## Rh(111): cyclo[CH2CH2CH2CHCH]* → cyclo[CH2CH2CHCHCH]* + H*
r²SCAN+rVV10//rev-vdW-DF2 results
remark: not checked against measurements; the slab's lower magnetic state isn't used
ΔE_r (each adsorbed species calculated separately): -0.37 eV

## diamond (C), Se_C center
DD-RSH-CAM results
(2+/1+) level relative to the valence band maximum: 3.07 eV
(2+/1+) level's depth below the conduction band minimum: 2.48 eV
(1+/0) level relative to the valence band maximum: 4.04 eV
(1+/0) level's depth below the conduction band minimum: 1.51 eV
(0/1−) level relative to the valence band maximum: 5.26 eV
(0/1−) level's depth below the conduction band minimum: 0.30 eV

## AlMe2Cl adsorbed on α-cristobalite SiO2(101) with 4.9 Si-H per nm², coverage 0.61 × 10¹⁴ cm⁻², molecular state
RPA+rSE@PBEsol//r²SCAN+rVV10 results
remark: not checked against measurements; counts from the monomer, though the vapour can be largely dimers
adsorption energy, negative when adsorption is favourable: -0.67 eV

## AlH2(N(CH3)2)(ads) → AlH(N(CH3)2)(ads) + H(ads) on RuAl(100) (Al-terminated)
optB88-vdW//rev-vdW-DF2 results
remark: the same calculation in rev-vdW-DF2 missed its lab check
transition-state energy relative to the adsorbed reactant: 0.88 eV
transition-state energy relative to the gas-phase reactant: -1.83 eV

## NO on unpassivated, bare Ni(111), coverage 1.20 × 10¹⁴ cm⁻², molecular state
r²SCAN+rVV10 results
net QTAIM charge of the adsorbate: -0.58 e
ΔΦ: 0.28 eV
size of the Hirshfeld-partitioned spin moment on the adsorbed species: 0.29 μ_B

## As dangling bond (backed by two Ga and one As) near the interface of Al2O3 on As-terminated GaAs(001), 1.2 Å into the GaAs from interface 1, the upper As-terminated (001) face of GaAs against Al2O3, total charge 0, reaction: As• + H2 → As-H + H
HSE06 + transition-state theory with a kT/h prefactor results
remark: one path at one site in one model; the dangling bond's spin starts on another atom; a route with other bond changes is lower; the released atom ends up bonded, not free; not checked against measurements
log10 of the ZPE-corrected forward rate constant in s⁻¹ at 125 °C: 4.9
log10 of the ZPE-corrected forward rate constant in s⁻¹ at 400 °C: 8.4
common logarithm of the zero-point-corrected back-reaction rate in s⁻¹ at 125 °C: 6.6
common logarithm of the zero-point-corrected back-reaction rate in s⁻¹ at 400 °C: 9.4

## InGaZnO4 (amorphous), O atom (bonded to 1 In, 1 Ga and 1 Zn; 3.69 Å from the defect) at an O vacancy holding two H (charge +2; as one H on metal and a hydroxyl; the missing O was bonded to 3 In and 1 Zn; nearest metals Zn at 1.7 Å, In at 2.2 Å, In at 2.3 Å, In at 2.5 Å and Zn at 3.0 Å)
r2SCAN meta-GGA results
remark: such values missed their lab check; a learned potential made the glass
¹⁷O C_Q: 5.59 MHz
EFG tensor asymmetry: 0.80

## bixbyite In2O3, Va_O-H_i pair, net spin moment: 1 μB for charge +2, 0 μB for charge +1, metastable defect configuration for charge +2
HISS results
remark: one charge is never the lowest (negative U); the pair isn't bound at some charges
configuration coordinate displacement ΔQ for the +2/+1 transition: 4.56 amu^½ Å
ΔR_max between charge states +2 and +1: 1.71 Å

## gaseous Ir(CO)(CNMe), name: carbonyl(methyl isocyanide)iridium
B2GP-PLYP-D3(BJ)//ωB97X-D3(BJ) results
remark: not checked against measurements; includes a large, rough spin-orbit shift
electron affinity at the fixed neutral geometry: 0.77 eV

## bare Mo(110), reaction [C2H5S]* + MoO2Cl2 → Cl* + [C2H5S]MoO2Cl* at a full inhibitor layer of ethanethiol (bound by EtSH → C2H5S* + ½ H2; 5.9 per nm²), 1.54 nm² cell, gas at 10 Pa
transition-state theory on rev-vdW-DF2//r²SCAN+rVV10 results
remark: not checked against measurements; from a constrained structure, not a true saddle; its electronic state is in doubt; the adsorbed precursor is ionized, so this holds only at about one per cell; the product can fall back, so it assumes a further step that takes 1 s; the top may be a constrained point on the way into the layer; with estimated vibrations
lg(r_net / s⁻¹) per site, competing pathways excluded, T = 250 °C: -6.0
lg(r_net / s⁻¹) per site, competing pathways excluded, T = 400 °C: -6.4
lg(r_net / s⁻¹) per site, competing pathways excluded, T = 550 °C: -7.8

## Sc-doped polar orthorhombic Hf0.5Zr0.5O2 (Pca2₁) with Sc on 12.5% of cation sites and charge-compensating vacancies on 3.12% of O sites, (001) film, equibiaxial strain 0%, one SQS realization, cell contents Hf14Zr14Sc4O62
r2SCAN meta-GGA results
remark: not checked against measurements
mean static k value at fixed strain: 26.6
clamped out-of-plane dielectric constant of the film (static): 34.2
mean high-frequency relative permittivity: 4.78
static dielectric constant along the long a axis at fixed strain: 20.4
ε_b at fixed strain (static): 25.3
κ along the polar axis c (static, fixed strain): 34.2

## gas-phase reaction ZrI3 → ZrI2 + I
PBE0-D3(BJ) results
remark: not checked against measurements; a ground state's spin is unsure
reaction enthalpy for bond cleavage at 298 K: 356.2 kJ/mol
ΔS_rxn at 298 K and 1 bar: 136 J/(mol K)

## Cl2 adsorbed on the hydrogen-terminated Si0.5Ge0.5(100) surface with a (2×1) dimer reconstruction and a single H on each dimer atom, coverage 0.82 per nm², reacted: split into Cl (on Ge) and Cl (on Si), 1 Cl-Cl bond opened
r²SCAN+rVV10 results
remark: not checked against measurements; one random arrangement of the alloy; other products may be lower
energy change on reactive adsorption of the gas-phase molecule (negative if exothermic): -3.45 eV

## SrTiO3 in No. 221, cubic perovskite structure, in tension along [111], other stresses relaxed
r2SCAN meta-GGA results
remark: in r2SCAN the structure is unstable, or nearly so, even before it's strained; run without spin, though a magnetic state lies lower at the highest stress
true axial stress σ_t under 30% tensile strain: 54.4 GPa
true axial stress σ_t under 32.5% tensile strain: 56.3 GPa
true axial stress σ_t under 35% tensile strain: 58.0 GPa
true axial stress σ_t under 37.5% tensile strain: 59.3 GPa
true axial stress σ_t under 40% tensile strain: 60.2 GPa
true axial stress σ_t under 42.5% tensile strain: 60.8 GPa

## amorphous multicomponent oxide with In, Ga and Zn cations in a mole ratio of 3:1:1, O atom (neighbours In at 2.11 Å (which has 6 O), In at 2.13 Å (6 O), In at 2.19 Å (6 O), In at 2.37 Å (6 O)), non-defective cell, melt-quench realization 3
r²SCAN ΔSCF results
remark: not checked against measurements; a learned potential made the glass
O 1s chemical shift in binding energy, referenced to the average of all O sites in the defect-free film: -0.22 eV

## the gas-phase dissociation Hf(OiPr)3 → Hf(OiPr)2 + OiPr
r²SCAN-D4//ωB97X-D3(BJ) results
remark: not checked against measurements
energy required to break the bond at T = 0 K: 5.26 eV

## Zr in No. 194, O_i center, lowest-energy site, O coordinated by 6 Zr, relative to gas-phase O2
PBEsol on rescaled r²SCAN geometries results
remark: the same calculation in r2SCAN missed its lab check on heats of solution
E_sol (no ZPE): -5.77 eV
impurity solution energy after r2SCAN zero-point correction: -5.74 eV

## perovskite-type CaHfO3, orthorhombic Pnma film, (001) epitaxy, isotropic in-plane strain 0%
r²SCAN+rVV10 results
remark: not checked against measurements; functionals give different space groups
O contribution to the valence band maximum: 0.94
Hf contribution to the valence band maximum: 0.05
hafnium character of the conduction-band-edge states: 0.84
calcium character of the conduction-band-edge states: 0.08
oxygen character of the conduction-band-edge states: 0.08

## Gd in place of Hf at the 180° domain wall on (100) in polar orthorhombic (Pca21) HfO2, with the tetragonal pattern reversed and the polar layers in register, charge -1, defect at (0, 0, 0) of the non-polar parent's cell, one defect per 51 Å² of wall, wall moving with oxygen crossing the cation plane
HSE06 on r²SCAN+rVV10 geometries results
remark: not checked against measurements; uncorrected for its images' field, which can attract the wall
activation energy of the single wall step that crosses the defect, taken in the easier direction: 0.038 eV
domain-wall step barrier through the defect, harder direction: 0.268 eV
E_a for domain-wall motion past the defect (overall, easy direction): 0.349 eV
overall migration barrier of the domain wall past the defect in the harder direction: 0.350 eV

## clean GaN(000-1)-2×2 with Ga adatoms, reaction GaCl(g) → GaCl* (adsorption of a growth species), 1.05 nm² cell
HSE06-D3(BJ)//r²SCAN+rVV10 results
remark: not checked against measurements; a bond of the slab itself opens; includes a rearrangement of the surface
E_ad (< 0 for a bound adsorbate): -2.73 eV

## the reaction CH2NH2* → CH2NH* + H* on Si-terminated Mo3Si(110)
rev-vdW-DF2 results
remark: this method missed its lab check
transition-state energy relative to the adsorbed reactant: 1.27 eV

## TiN(001)/a-Al2O3/TiN(001) stack with 5.2 extra O atoms per nm², Ti atom (bonded to 1 O at 1.90 Å and 6 N at 2.10 to 2.35 Å; bonded to the added O; 4.3 Å into the electrode from the electrode's outer plane) at interstitial O (3.2 Å into the electrode from the electrode's outer plane) in a stack
r²SCAN ΔSCF results
remark: atoms' shifts narrowly missed their lab check; one small model of the interface; the stack has a lower, rebuilt form
E_B(Ti 2p, with defect) − E_B(Ti 2p, same atom without defect): 0.27 eV

## HfSiO4 in I41/amd, Ti on Si's site
r²SCAN with HSE06 band edges results
remark: the carriers may be the host's own; a charge may not be stable; a further charge may be stable; this method missed its lab check
minimum stable charge state: -2 e

## amorphous phase of MgSiO3, reaction Mg-O + H2O → Mg-OH + H-O of one molecule with one Mg-O bond, at one representative 1.99 Å Mg–O bond, attacked Mg coordinated by 5 O, leaving O by 1 Si and 2 Mg at 121° and 145° to that bond
rev-vdW-DF2 on r²SCAN+rVV10 geometries results
remark: barely checked against measurements; a learned potential made the glass; other bonds change too; probably about 0.2 eV too low, to judge by coupled cluster on molecules; the search is unsure in glasses with a metal; includes the molecule's move from another atom, where it may react more easily; the attacked bond doesn't fully break; the product is barely a minimum
ΔE‡ relative to the molecule's lowest minimum beside the bond: 0.88 eV